| formula | system | functional | remark | result |
|---|---|---|---|---|
| amorphous In-Ga-Zn oxide (In:Ga:Zn = 1:1:2) | In atom (bonded to 5 O; 3.81 Å from the defect) at an O vacancy (charge +2; the missing O was bonded to 1 Ga and 3 Zn; nearest metals Zn at 2.1 Å, Zn at 2.3 Å, Ga at 2.9 Å, Zn at 2.9 Å and Zn at 3.4 Å) | DFT-r2SCAN | such values missed their lab check, which had only other elements; a learned potential made the glass | ¹¹⁵In nuclear quadrupole coupling constant (C_Q) 197 MHz; electric-field-gradient (EFG) asymmetry η 0.78 |
| monoclinic HfO₂ | Hf vacancy next to a W atom occupying a Hf lattice site (V_Hf–W_Hf), charge -1, spin 1/2, about C1 symmetry, nucleus: Hf with 7 O at 2.04 to 2.24 Å, 2.22 Å from the atom with the most spin | DD-PBE0 on HSE06 geometries | this charge is never the stable one; the isotropic part lacks core polarization | ¹⁷⁷Hf isotropic hyperfine parameter a_iso -17.2 MHz; ¹⁷⁷Hf dipolar HFC A_dip (A∥ = A_iso + 2A_dip) -0.61 MHz |
| amorphous In-Ga-Zn oxide (In:Ga:Zn = 1:3:2) | O atom (of a hydroxyl; neighbours Zn at 1.91 Å (which has 4 O), Zn at 2.01 Å (4 O), Zn at 2.09 Å (5 O); H at 0.993 Å; 0.99 Å from the defect) at interstitial H (charge +1; as a hydroxyl; nearest metals Ga at 2.3 Å, Zn at 2.4 Å, Zn at 2.4 Å, Ga at 2.7 Å and Zn at 2.7 Å) | HSE06 on r2SCAN geometries | such values missed their lab check; a learned potential made the glass; the sign means little, as η is near 1 | C_Q (e²qQ/h) of ¹⁷O 4.01 MHz; electric-field-gradient (EFG) asymmetry η 1 |
| CH₃CHOH adsorbed on Ru(0001) already carrying 5.9 Cl adatoms per square nanometre | slab cell with a surface area of 1.02 nm² | RPBE//rev-vdW-DF2 | the same calculation in rev-vdW-DF2 missed its lab check on clean surfaces | energy of formation from CH₄(g), H₂O(g) and H₂(g) 2.78 eV; weakening of adsorption relative to the clean surface (positive if weaker) 0.31 eV |